Crystal	System	Functional	Remark	Result
decomposition of adsorbed Zn(C2H5)F to adsorbed ZnF and adsorbed C2H5 on the Pt(111) surface	-	RPBE//rev-vdW-DF2	this method puts whole depositions too far uphill	reaction energy at infinite separation of the adsorbed species -1.15 eV
HCOOH(ads) → HCO(ads) + OH(ads) on EtCp-precovered Rh(211) (1.7 (EtCp) per nm²)	simulation cell of 1.78 nm² in the surface plane	rev-vdW-DF2	not checked against measurements	reaction energy at infinite separation of the adsorbed species -0.55 eV
the reaction CCCH(O)O* → CCCHO* + O* on Ir(100)	-	r2SCAN+rVV10//rev-vdW-DF2	not checked against measurements	reaction energy at infinite separation of the adsorbed species -0.78 eV
amorphous La2Si2O7	reaction Si-O + CH3OH → Si-OCH3 + H-O of one molecule with one Si-O bond, mean over 3 typical bonds	rev-vdW-DF2 on r2SCAN+rVV10 geometries	the same calculation in r2SCAN+rVV10 missed its lab check on reaction energies; a learned potential made the glass; the search is unsure in glasses with a metal	energy of reaction from the separated gas molecule and glass, negative when energetically favored 1.44 eV
dissociation step cyclo[CH2CH2CHCHCH]_ads → CpH_ads + H_ads on the Ni2Al3(10-11) slab terminated by Al	-	RPBE//rev-vdW-DF2	not checked against measurements	reaction energy at infinite separation of the adsorbed species 0.05 eV
dissociation of adsorbed Al(N(CH3)2)3Cl into adsorbed Al(N(CH3)2)3 and adsorbed Cl on Al/Cu-terminated η2-CuAl(001), indexed with b < c < a	-	rev-vdW-DF2	this method puts whole depositions too far uphill	reaction energy at infinite separation of the adsorbed species 0.25 eV
CH3OH* dissociation to CH2OH* + H* on Cl/Ru(0001) with 5.9 Cl atoms/nm²	simulation cell of 1.02 nm² in the surface plane	RPBE//rev-vdW-DF2	not checked against measurements	reaction energy at infinite separation of the adsorbed species 0.47 eV
bare Si0.5Ge0.5(100), with buckled dimers (p(2×2))	etch step (*Ge)(*GeBr)(*Si)SiBr → (*Ge)(*Si)SiBr2 + *Ge (Br moving from its neighbour; once the site has reacted with 1 Br2), 1.22 nm² cell	r2SCAN+rVV10	not checked against measurements; one random arrangement of the alloy; other bonds change too	reaction energy (to the product, at the best site found) 2.42 eV
the reaction AlCl4* → AlCl3* + Cl* on Al-terminated D023-ZrAl3(110)	-	r2SCAN+rVV10//rev-vdW-DF2	this method puts whole depositions too far uphill	reaction energy at infinite separation of the adsorbed species -0.46 eV
the reaction AlH(CH3)I* → Al(CH3)I* + H* on Al/Cu-terminated θ-CuAl2(101)	-	optB88-vdW//rev-vdW-DF2	this method puts whole depositions too far uphill	reaction energy at infinite separation of the adsorbed species -0.08 eV
the reaction Mo(N(CH3)2)4* → Mo(CH3NCH2)(N(CH3)2)3* + H* on Si-terminated Mo5Si3(110)	-	optB88-vdW//rev-vdW-DF2	this method puts whole depositions too far uphill	reaction energy at infinite separation of the adsorbed species -0.29 eV
reaction MoI* + H* → Mo* + HI* on Mo/Si-terminated tetragonal MoSi2(110)	-	RPBE//rev-vdW-DF2	this method puts whole depositions too far uphill	reaction energy at infinite separation of the adsorbed species 1.71 eV
silicon (100) surface in the 2×1 reconstruction with one bromine atom at each end of every dimer	etch step (*Si)SiBr3 + Cl2(g) → *SiCl + SiBr3Cl(g) (Cl2 breaking the last Si-Si back bond; once the site has reacted with 2 Br2), periodic slab with a lateral area of 1.18 nm²	rev-vdW-DF2//r2SCAN+rVV10	not checked against measurements; includes the strain of a crowded layer; may include the relief of strain in an etched pit	relative energy of the separated products (separated reactants = 0) -4.80 eV
α-cristobalite SiO2(101) with 4.9 single silanols per nm²	reaction O-InMe2* + H → O-InMe* + CH4 (ligand's removal by a hydrogen atom; following O-H* + InMe3 → O-InMe2* + CH4; the grafted In is bonded to one O and one OH of the surface), 1.63 nm² cell	rev-vdW-DF2//r2SCAN+rVV10	not checked against measurements	ΔE from infinitely separated reactants to infinitely separated products -2.00 eV; ΔE (separated reactants → adsorbed products, before desorption) -2.15 eV; desorption energy of the gas-phase product 0.16 eV
Al(CH3)3* → Al(CH3)2* + CH3* over CoAl(110) terminated by Al and Co, PF3 precoverage 3.3 nm⁻²	simulation cell of 0.91 nm² in the surface plane	RPBE//rev-vdW-DF2	this method puts whole depositions too far uphill; it may split as it lands; an adsorbed state may be short-lived	reaction energy at infinite separation of the adsorbed species -1.24 eV
loss of one H atom from adsorbed CH3OH to the Mo(321) surface, leaving CH2OH* and H*, at a CO precoverage of 9.0 per nm²	simulation cell of 1.11 nm² in the surface plane	optB88-vdW//rev-vdW-DF2	not checked against measurements; the layer rearranges into a higher form than its reference, and a lower one may exist; the layer has a lower arrangement that the search missed; the search may have missed a lower arrangement of the layer	reaction energy at infinite separation of the adsorbed species 0.39 eV
H abstraction from adsorbed AlH(N(CH3)2) to give adsorbed Al(N(CH3)2) and adsorbed H on the Al-terminated NiAl(100) surface	-	RPBE//rev-vdW-DF2	this method puts whole depositions too far uphill	reaction energy at infinite separation of the adsorbed species -0.16 eV
amorphous ZrSiO4	reaction Zr-O + NH3 → Zr-NH2 + H-O of one molecule with one Zr-O bond, mean over 3 typical bonds	r2SCAN on r2SCAN+rVV10 geometries	the same calculation in r2SCAN+rVV10 missed its lab check on reaction energies; a learned potential made the glass; the search is unsure in glasses with a metal; at some sites the attacked bond doesn't fully break; at some sites it includes a lasting rearrangement of the glass	energy of reaction from the separated gas molecule and glass, negative when energetically favored 1.20 eV